Computed values

hydroxyl-terminated monoclinic HfO2 (-111) (terminal OH: 2.3 nm⁻², bridging OH: 2.3 nm⁻², H2O: 2.3 nm⁻²), Hf atom (in C12H33HfN4; bonded to 4 N, and to 2 O of the surface) of reacted Hf(NEtMe)4 (turned into C12H33HfN4 (with H from the slab, on Hf and O)), coverage 0.76 per nm² / HSE06 ΔSCF on r2SCAN+rVV10 geometries (remark: not checked against measurements; other products may be lower; less sure for a transition metal in a compound) / ΔBE(Hf 4f7/2) vs. Hf bonded to 4 N in Hf(NEtMe)4(g) 0.64 eV